Formula, Symmetry, Functional, Result, expt.
Sc3InO6, "P-3m1, #164", PBEsol, long-wavelength refractive index (mean over directions) 2.163; birefringence (extraordinary less ordinary index) -0.034, -
YInO2S, "P4mm, #99", PBEsol, long-wavelength refractive index (mean over directions) 2.264, -
Sc2O2S, "P-3m1, #164", PBEsol, long-wavelength refractive index (mean over directions) 2.546; birefringence (extraordinary less ordinary index) -0.030, -
Na2Li2SSe, P4mm, PBEsol, long-wavelength refractive index (mean over directions) 2.068; birefringence (extraordinary less ordinary index) -0.028, -
LiGaS2, P-4m2, PBEsol, long-wavelength refractive index (mean over directions) 2.248; birefringence (extraordinary less ordinary index) -0.142, -
ordered InGa0.5Al0.5O3, "P-6m2, #187", PBEsol, long-wavelength refractive index (mean over directions) 2.057; birefringence (extraordinary less ordinary index) -0.022, -
BeCdSe2, I-42d, PBEsol, long-wavelength refractive index (mean over directions) 2.643, -
CsLiCdS2, "P3m1, #156", PBEsol, long-wavelength refractive index (mean over directions) 2.204, -
Al2CO, I-42d, PBEsol, long-wavelength refractive index (mean over directions) 2.389; birefringence (extraordinary less ordinary index) -0.041, "Al2CO (hexagonal, P63mc): refractive index = 2.16 (at 589 nm, along c)"
Sc2InAlN4, P2/m, PBEsol, long-wavelength refractive index (mean over directions) 2.915, -
GaNbO4, "I41md, #109", PBEsol, long-wavelength refractive index (mean over directions) 2.399, -
ordered K0.5Rb0.5NaSe, "P4mm, #99", PBEsol, long-wavelength refractive index (mean over directions) 1.998, -
Ca4AsPO, "I4mm, #107", PBEsol, long-wavelength refractive index (mean over directions) 2.804, -
MgY2HfO6, "R-3, #148", PBEsol, long-wavelength refractive index (mean over directions) 2.054; birefringence (extraordinary less ordinary index) -0.220, -
LiInO2, "P3m1, #156", PBEsol, long-wavelength refractive index (mean over directions) 1.965; birefringence (extraordinary less ordinary index) -0.254, -
Cs2Na2SeTe, P4mm, PBEsol, long-wavelength refractive index (mean over directions) 2.093; birefringence (extraordinary less ordinary index) -0.021, -